Calculated properties

Calculations on oxygen interstitial (O_i) in amorphous InGaZnO4 (site hosting a peroxide (O₂²⁻) unit at defect charge 0, one O lying 2.16 and 2.40 Å from two In atoms, the other 1.86 Å from Ga and 2.24 Å from In) with HISS (remark: a learned potential made the glass; not checked against measurements, and a related check on crystals missed; a single hole may be bound too weakly; one site in one model) yield an effective correlation energy U of -1.06 eV.